## clean W(110) vs. a-Si3N4 bearing 4.3 NH2/nm² and 4.3 NH/nm², initial uptake of SiH3(NSi2H6) after the inhibitor (dimethylamino)trimethylsilane (100 Pa; a full layer wherever it stays), P_prec = 10 Pa
transition-state theory on optB88-vdW//r2SCAN+rVV10 (no better than guessing on published processes) results
remark: r2SCAN+rVV10 missed its lab check on sticking probabilities; first steps on ideal surfaces, not a film's selectivity; one patch of a glass that a learned potential made; the slab has a lower form; this approach missed its lab check on selectivity; uptake on Si3N4 may be too low; uptake on W(110) may be too high
log10 of the uptake selectivity for W(110) over Si3N4 (ratio of rates) at 150 °C: 8.4
log10 of the uptake selectivity for W(110) over Si3N4 (ratio of rates) at 250 °C: 7.8
log10 of the uptake selectivity for W(110) over Si3N4 (ratio of rates) at 350 °C: 7.4